Computed values

| Formula | Symmetry | Case | Functional | Remark | Surface formation energy [J/m^2] |
|---|---|---|---|---|---|
| orthorhombic La2CuSn6 | Amm2, No. 38 | (0 1 0)-oriented surface, slab thickness = 6.7 Å | r2SCAN | - | 0.82 |
| rhombohedral Pt3Ag2 | R-3m, No. 166 | (0001)-oriented surface, slab thickness = 11.7 Å | rev-vdW-DF2 | doubtful: it includes the strain energy of another functional's geometry | 1.50 |
| Cd2HgS3 | P3m1 | (11-20) surface, 6.2 Å film | r2SCAN | - | 0.41 |
| orthorhombic La3Al2Sn2 | Immm, No. 71 | (1 0 0)-oriented surface, slab thickness = 4.4 Å | HSE06 | doubtful: it includes the strain energy of another functional's geometry | 1.06 |
| hexagonal La3CoGa3Ge2 | P-62m, No. 189 | (10-10)-oriented surface, slab thickness = 6.2 Å | PBEsol | - | 1.01 |
| ScRu2P2 | I4/mmm | (100) surface, 7.9 Å film | optB86b-vdW | doubtful: it includes the strain energy of another functional's geometry | 2.20 |
| SrCaZn2Si2 | P-3m1 | (11-20) surface, 4.2 Å film | r2SCAN | - | 1.04 |
| orthorhombic MgCd2S3 | Cmc21, No. 36 | (0 1 0)-oriented surface, slab thickness = 3.5 Å | HSE12s | doubtful: it includes the strain energy of another functional's geometry | 0.34 |
| tetragonal ScAu4 | I4/m, No. 87 | (0 0 1)-oriented surface, slab thickness = 6.0 Å | r2SCAN | - | 1.41 |
| rhombohedral RuCoNi2 | R-3m, No. 166 | (11-20)-oriented surface, slab thickness = 6.3 Å | PBEsol | - | 2.72 |
| fluorite-type PtSn2 | Fm-3m | (110) surface, 4.6 Å film | MACE-MPA-0 (machine-learned potential) | - | 0.57 |
| MgFe2 | P63/mmc | (10-10) surface, 8.3 Å film | r²SCAN+rVV10 | - | 1.63 |